r2SCAN+rVV10//rev-vdW-DF2 predicts that the reaction Ir(Me-amd)(CO)2* → Ir(CO)2* + Me-amd* on Ir(111) precovered with 7.4 Si per nm² (1.61 nm² cell, Me-amd: N,N'-dimethylacetamidinate) (remark: the same calculation in rev-vdW-DF2 missed its lab check on clean surfaces' barriers; the surface itself rearranges; the barrier may be far too high, as the path may not begin at the reactant's lowest pose; the path may rise further; only an estimate, as no saddle converged) has an activation energy from the adsorbed reactant of 1.56 eV.
optB88-vdW//rev-vdW-DF2 predicts that the reaction Al(N(CH3)2)3* → Al(N(CH3)2)2* + N(CH3)2* on Al/Ni-terminated NiAl(110) precovered with 3.0 (EtCp) per nm² (surface cell area 1.64 nm²) (remark: the same calculation in rev-vdW-DF2 missed its lab check on clean surfaces' barriers; it may split as it lands; the layer rearranges into a higher form than its reference, and a lower one may exist) has an activation energy from the adsorbed reactant of 2.27 eV.
rev-vdW-DF2 predicts that the reaction Ni(EtCp)2* → Ni(cyclo[C(CHCH3)CHCHCHCH])(EtCp)* + H* on Ni/Si-terminated NiSi(111) precovered with 7.8 Ni per nm² (1.54 nm² cell) (remark: this method missed its lab check on clean surfaces' barriers; an adsorbate's ring lies on the surface, and has nearly left its metal) has an activation energy from the adsorbed reactant of 0.87 eV.
r2SCAN+rVV10//rev-vdW-DF2 gives HfH(NH)F(a) → HfHF(a) + NH(a), HfN(100), Hf/N termination (remark: the same calculation in rev-vdW-DF2 missed its lab check) an activation energy from the adsorbed reactant of 2.39 eV.
RPBE//rev-vdW-DF2 predicts that the reaction CH2C(OH)CHCO* → CH2C(O)CHCO* + H* on Rh(100) has an activation energy from the adsorbed reactant of 0.51 eV and an ETS relative to the gas-phase reactant of -1.17 eV.
optB88-vdW//rev-vdW-DF2 predicts that AlH2(acac)* → AlH2* + acac* on RuAl(110) (Al/Ru termination) (acac: acetylacetonate) (remark: the same calculation in rev-vdW-DF2 missed its lab check; only an estimate, as no saddle converged) has an activation energy from the adsorbed reactant of 2.45 eV and an ETS relative to the gas-phase reactant of -1.20 eV.
rev-vdW-DF2 predicts that the reaction Co(CH3N(CH3)CH2CHN(CH3)CH3)Cl2* → CoCl2* + CH3N(CH3)CH2CHN(CH3)CH3* on Si-terminated CoSi2(111) (remark: this method missed its lab check; a bond is so stretched that an adsorbate may be little more than its pieces) has an activation energy from the adsorbed reactant of 0.18 eV.
rev-vdW-DF2 gives the surface reaction SiH3CH3_ad → SiH2CH3_ad + H_ad on Si-terminated MoSi2(112) (tetragonal phase) in the presence of 5.6 coadsorbed I per nm² (surface cell area 1.24 nm²) (remark: this method missed its lab check on clean surfaces' barriers; the surface itself rearranges; the barrier may be far too high, as the path may not begin at the reactant's lowest pose; the layer rearranges into a higher form than its reference, and a lower one may exist; the search may have missed a lower arrangement of the layer) an activation energy from the adsorbed reactant of 1.04 eV.
rev-vdW-DF2 predicts that the loss of one O atom from adsorbed RuOF4 to the Ru(0001) surface, leaving RuF4* and O*, at a CO precoverage of 7.9 per nm² (in-plane cell area 1.02 nm²) (remark: this method missed its lab check on clean surfaces' barriers) has an activation energy from the adsorbed reactant of 0.17 eV, an ETS relative to the gas-phase reactant of -3.73 eV and a difference in gas-referenced transition-state energy between the covered and clean surfaces (covered − clean) of 0.82 eV.
RPBE//rev-vdW-DF2 gives CH3CHCH2* → CH3CHCH* + H* on the Al-terminated D0₂₃ ZrAl3(110) surface an activation energy from the adsorbed reactant of 1.30 eV and an ETS relative to the gas-phase reactant of 0.96 eV.
rev-vdW-DF2 gives the reaction SiH(CH3)3* → Si(CH3)3* + H* on Mo(110) precovered with 10.7 Si per nm² (1.12 nm² cell) (remark: this method missed its lab check on clean surfaces' barriers) an activation energy from the adsorbed reactant of 0.19 eV and an ETS relative to the gas-phase reactant of -0.28 eV.
optB88-vdW//rev-vdW-DF2 gives the reaction Ni(CH2CHCH2)(Cp)* → Ni(Cp)* + CH2CHCH2* on Si-terminated NiSi2(111) precovered with 5.2 CH2CHCH2 per nm² (1.15 nm² cell) (remark: the same calculation in rev-vdW-DF2 missed its lab check on clean surfaces' barriers; the surface itself rearranges; the layer rearranges into a lower form than its reference; the barrier may be too high, as the path starts above the reactants' lowest state; counts from the reactant's rearranged layer; the top may be too high, as its layer is in a higher form than the reactant's; the search may have missed a lower arrangement of the layer; the path may rise further; a lower path may have been missed; only an estimate, as no saddle converged) an activation energy from the adsorbed reactant of 3.94 eV.
RPBE//rev-vdW-DF2 gives bond scission in Ta(CH3OH)(CH3O)2N* to give Ta(CH3O)2N* and CH3OH* on the N-terminated ε-TaN(10-11) slab (remark: the barrier may be too low, as DFT didn't follow the whole path) an activation energy from the adsorbed reactant of 0.12 eV.
RPBE//rev-vdW-DF2 gives the reaction Cu(hfac)(cod)* → Cu(CF3C(O)CC(CF3)O)(cod)* + H* on Al-terminated θ-CuAl2(001) precovered with 3.8 CH3 per nm² (1.83 nm² cell, cod: 1,5-cyclooctadiene, hfac: hexafluoroacetylacetonate) (remark: the surface itself rearranges; a bond is so stretched that an adsorbate may be little more than its pieces; an adsorbed state may be short-lived; it may split as it lands; the search may have missed a lower arrangement of the layer) an activation energy from the adsorbed reactant of 2.31 eV.
r2SCAN+rVV10//rev-vdW-DF2 predicts that the reaction SiHCl3* → SiCl3* + H* on Si-terminated tetragonal WSi2(112) precovered with 12.9 O per nm² (1.24 nm² cell) (remark: the same calculation in rev-vdW-DF2 missed its lab check on clean surfaces' barriers; the surface itself rearranges; may include a further rebuilding of the surface) has an activation energy from the adsorbed reactant of 1.25 eV, a reverse activation energy relative to the separately adsorbed products of 1.72 eV, an ETS relative to the gas-phase reactant of 0.69 eV and a difference in gas-referenced transition-state energy between the covered and clean surfaces (covered − clean) of 0.58 eV.
RPBE//rev-vdW-DF2 predicts that the reaction Ni(CO)4* → Ni(CO)3* + CO* on Ni-terminated δ-Ni2Si(100) (axes b < a < c) precovered with 22.9 Ni per nm² (surface cell area 1.05 nm²) (remark: it may split as it lands) has an activation energy from the adsorbed reactant of 0.00 eV.